First-principles data

- WS2 (2H polytype, P63/mmc) containing 3.7×10²⁰ F atoms per cm³ on 1% of its S lattice sites, 3D bulk layered phase, charge-neutral ordered dopants, undoped r2SCAN+rVV10 cell, dopant site with only a mirror plane (m), no spin-orbit: r2SCAN on r2SCAN+rVV10 geometries (remark: not checked against measurements; another form is close in energy, and other methods may prefer it; one dopant per cell can't show mixed charge states) no. of free carriers per dopant (host conduction or valence band) 0.00
- As-doped β-Ga2O3 (C2/m, 1.67% of Ga sites substituted, 6.3×10²⁰ cm⁻³), periodic neutral impurity centers of C1h symmetry, 6 O in the first coordination shell, pristine r2SCAN lattice vectors, non-SOC calculation: LAK on r2SCAN geometries (remark: not checked against measurements; another form is close in energy, and other methods may prefer it; one dopant per cell can't show mixed charge states) no. of free carriers per dopant (host conduction or valence band) 0.00
- P-4m2 Si3Ge with 2.5×10²⁰ N atoms/cm³ occupying 2.08% of the Ge positions, chemically ordered alloy, neutral supercell dopants, host r2SCAN lattice constants, m site symmetry, SOC neglected: LAK on r2SCAN geometries (remark: not checked against measurements; another form is close in energy, and other methods may prefer it; one dopant per cell can't show mixed charge states) no. of free carriers per dopant (host conduction or valence band) 0.00
- MoSe2 (2H polytype, P63/mmc) containing 3.2×10²⁰ O atoms per cm³ on 1% of its Se lattice sites, bulk layered structure, periodically repeated neutral impurities, r2SCAN+rVV10 lattice of the pure host, spin-orbit coupling not included: TASK on r2SCAN+rVV10 geometries (remark: not checked against measurements) no. of free carriers per dopant (host conduction or valence band) 0.00
- heavily doped ZnTe (F-43m) with 3.12% substitution of Zn by In ([In] = 5.6×10²⁰ cm⁻³), neutral dopants in a periodic supercell, lattice constants fixed at the undoped r2SCAN+rVV10 values, without SOC: LAK on r2SCAN geometries (remark: not checked against measurements; one dopant per cell can't show mixed charge states) no. of free carriers per dopant (host conduction or valence band) 0.00
- heavily doped InSb (F-43m) with 3.12% substitution of Sb by Bi ([Bi] = 4.5×10²⁰ cm⁻³), neutral dopants in a periodic supercell, lattice constants fixed at the undoped r2SCAN+rVV10 values, without SOC: LAK on r2SCAN geometries (remark: not checked against measurements) no. of free carriers per dopant (host conduction or valence band) 0.00
- InAlP2, P-4m2 phase, with 1.56% of P replaced by O (3.4 × 10^20 cm^-3), non-SOC calculation, ordered alloy host at its undoped r2SCAN lattice constants, periodic neutral impurity array: TASK on r2SCAN geometries (remark: not checked against measurements; one dopant per cell can't show mixed charge states) no. of free carriers per dopant (host conduction or valence band) 0.00
- heavily doped AlAs (F-43m) with 3.12% substitution of Al by C ([C] = 6.8×10²⁰ cm⁻³), periodic dopants in charge state q = 0, undoped lattice parameters from r2SCAN, w/o SOC: r2SCAN (remark: not checked against measurements; one dopant per cell can't show mixed charge states) no. of free carriers per dopant (host conduction or valence band) 0.00
- InP (F-43m) with C on 1.56% of the In sites (3.1×10²⁰ cm⁻³), periodic array of neutral dopants, at the undoped r2SCAN+rVV10 lattice, site symmetry 3m, no spin-orbit coupling: LAK on r2SCAN geometries (remark: not checked against measurements; another form is close in energy, and other methods may prefer it; one dopant per cell can't show mixed charge states) no. of free carriers per dopant (host conduction or valence band) 0.00